First-principles data

Crystal; Case; Theory; SiCl kinetic energy perpendicular to the surface at 9.77 fs [eV]; SiCl kinetic energy perpendicular to the surface at 20.33 fs [eV]; SiCl kinetic energy perpendicular to the surface at 34.08 fs [eV]; SiCl kinetic energy perpendicular to the surface at 48.19 fs [eV]; SiCl kinetic energy perpendicular to the surface at 69.14 fs [eV]; SiCl kinetic energy perpendicular to the surface at 91.56 fs [eV]
chlorine-modified silicon (100) (starting surface: clean, p(2×2) asymmetric dimers, amount added: 5.1 atoms/nm²); recoil ejection of SiCl from the surface, recoil: 9.406 eV to whole SiCl, direction: outward normal, Si-Si bonds to surface: 3, depth of group's Si below highest atom: 1.94 Å, cell: 1.18 nm², temperature: 0 K, one trajectory; r2SCAN molecular dynamics; 8.44; 6.35; 3.98; 2.84; 1.91; 1.26